First-principles data

At the LC-ωPBE-D3(BJ)/SMD//B3LYP-D4 level, Si-Cl hydrolysis of SiH(SiH₃)₂-Cl by H2O (halogen-etched Si cluster model, aqueous) (model with 3 extra explicit waters, reacting associatively in pure water) (remark: this method missed its lab check) shows a Gibbs free energy of the reactant complex relative to the separated reactants at 25 °C of 22.0 kJ/mol, a Gibbs free energy of the intermediate (adduct) relative to the separated reactants at 25 °C of 21.5 kJ/mol, a relative Gibbs energy of TS2 (Si-Cl cleavage and H transfer, 25 °C, separated reactants = 0) of 22.9 kJ/mol and a Gibbs free energy of the product complex relative to the separated reactants at 25 °C of 9.8 kJ/mol. At the PBE0-D3(BJ)/SMD//B3LYP-D4 level, the aqueous cleavage of the Sc-N bond of Sc(OH)2(H2O)-NHSc(OH)2(H2O) (a cluster model of ScN) by H2O2 (keeping its O-O bond) (3 additional explicit waters, etchant concentration 1 mol/L, via initial coordination of the entering group to the metal) (remark: this method missed its lab check; includes the metal's uptake of water; the metal may hold too few waters; forms with a further bridge, which can be much lower, were left out) shows a Gibbs free energy of the reactant complex relative to the separated reactants at 25 °C of -41.7 kJ/mol, a relative Gibbs energy of TS1 (Sc-O formation, 25 °C, separated reactants taken as zero) of -33.7 kJ/mol, a ΔG for forming the first intermediate, with the bond unbroken and a new non-water ligand on the metal, from the separate reactants at 25 °C of -48.0 kJ/mol, a ΔG of TS2 vs. separated reactants (H transfer, 25 °C) of -46.1 kJ/mol, a relative Gibbs energy ΔG of INT2 (bond uncleaved, incoming non-water group bound to the metal, 25 °C, separated reactants as zero) of -63.3 kJ/mol and a G(TS3, Sc-N breaking + H transfer) − G(separated reactants) at 25 °C of -6.5 kJ/mol. According to ωB97M-V/SMD//B3LYP-D4, the aqueous cleavage of the Si-H bond of Si-H on the dimer of a nine-atom cage cut from Si(100) and capped with H (a cluster model of silicon) by OH⁻ (3 added explicit waters, c(etchant) = 1 mol/L, along the associative path) (remark: this method missed its lab check) has a Gibbs free energy of the reactant complex relative to the separated reactants at 25 °C of 29.1 kJ/mol, a relative Gibbs energy of TS1 (Si-O formation, 25 °C, separated reactants taken as zero) of 50.2 kJ/mol, a Gibbs free energy of the first intermediate (adduct) relative to the separated reactants at 25 °C of 27.7 kJ/mol, a free energy of the second transition state (Si–H bond breaking) relative to the isolated reactants at 25 °C of 72.0 kJ/mol, a Gibbs free energy change at 25 °C from the separated reactants to the second intermediate, with the bond broken and a new group bonded to the central atom of 59.9 kJ/mol and a Gibbs free energy of the product complex relative to the separated reactants at 25 °C of -59.4 kJ/mol. At the r2SCAN-D4/SMD//B3LYP-D4 level, the aqueous cleavage of the Si-O bond of Si(CH3)(OH)2-OSiH3 (a cluster model of a low-k organosilicate) by HCl (3 further explicit waters, etchant at 1 mol/L, its parts already together, associative path) (remark: this method missed its lab check) shows a Gibbs free energy of the reactant complex relative to the separated reactants at 25 °C of 7.3 kJ/mol, a Gibbs energy change at 25 °C on going from the separated reactants to transition state 1 (Si-Cl formation accompanied by 2 H transfers) of 85.4 kJ/mol, a Gibbs free energy of the intermediate (adduct) relative to the separated reactants at 25 °C of 89.5 kJ/mol and a Gibbs free energy of the product complex relative to the separated reactants at 25 °C of 55.1 kJ/mol.